First-principles data

When the point defect Au_Mg (site 3 of 3) in monoclinic ZnMg5O6 (space group C2/m, No. 12) (6.67% Au-doped) is calculated with HSE06@PBE, the computed highest occupied to lowest unoccupied eigenvalue gap is 1.761 eV, the total spin moment per cell is 1 μ_B and the highest spin moment of any atom is 0.464 μ_B.
We ran r2SCAN+D3(BJ) on monoclinic ordered SnS1.5Se0.5 (space group C2/m, No. 12) and found that its computed minimum direct energy gap is 1.509 eV.